Computed values

| crystal | symmetry | case | theory | volume [Å³ per atom] |
|---|---|---|---|---|
| monoclinic Rb₂PdPtO₄ | C2, monoclinic | atomic ordering with C2 symmetry | r²SCAN | 21.5 |
| tetragonal MnFeNi₄Ga₂ | P4/mmm, tetragonal | - | PBEsol | 11.4 |
| Mg3RuPd2Pb3 | P-62m | - | PBEsol | 19.5 |
| Ta3NbW2Ag2 | Pmm2 | - | PBEsol | 17.0 |